Simulation summary

Q: What does GGA-PBEsol give for the band of the symmetric C-H stretch of CH3 bonded to C (3 modes per cell) at the reacting site after the step O-HfCl3* + tBuOH → O-HfCl2(OtBu)* + HCl (earlier: HfCl4 binds at O-H and loses Cl as HCl) on alpha-cristobalite SiO₂ (101) surface carrying 4.9 × 10¹⁴ single silanols/cm² (cell area 1.6 nm²) (remark: such values missed their lab check in r2SCAN+rVV10; the product may have lower forms)?
A: The intensity-weighted band centre (harmonic) is 2938 cm^-1.